{"formula": "AlBrI(ads) → AlI(ads) + Br(ads) on Al-terminated Al3Ta(110)", "xc": "harmonic transition-state theory on r2SCAN+rVV10//rev-vdW-DF2", "remark": "the same calculation in rev-vdW-DF2 missed its lab check on barriers; the surface itself rearranges", "log10 of the reverse rate constant in s⁻¹ at 300 °C, per site at unit coverages": 12.8}
{"formula": "Y on Se's site in free-standing monolayer 2H-MoSe2", "xc": "rev-vdW-DF2", "most stable charge state for EF at midgap [e]": 0.00}
{"formula": "Cu4KS3", "sg": "P4/mmm", "case": "at the r2SCAN equilibrium geometry", "xc": "HSE06", "ρ₀λ product along a (constant mean free path approximation) [×10⁻¹⁶ Ω m²]": 22.2, "product of bulk resistivity and electron mean free path for current along c, with constant mean free path [×10⁻¹⁶ Ω m²]": 110, "ρ×λ figure of merit (constant mean free path, from the isotropic average of the conductivity tensor) [×10⁻¹⁶ Ω m²]": 30.2}
{"formula": "monoclinic hafnium(IV) oxide", "sg": "P21/c", "case": "defect pair of the oxygen self-interstitial and tin replacing hafnium (O_i–Sn_Hf), charge +1, C1 symmetry, local vibrational mode: the only one, mainly a stretch of O-O", "xc": "r²SCAN", "remark": "its lab check passed, but had no case like this", "ν_harm [cm-1]": 923, "harmonic vibrational frequency with ¹⁸O substituted for ¹⁶O at the defect O atom [cm-1]": 901, "harmonic wavenumber after ¹⁶O → ¹⁸O isotope substitution at an O site 1.40 Å from the defect O atom [cm-1]": 896}